First-principles data

When LaPd$_{2}$Sb$_{2}$ (1 0 0) (space group P4/nmm) (4.6-Å-thick slab) is calculated with DFT-r2SCAN, the density of states within about 0.2 eV of the Fermi level is 0.515 states/eV per atom.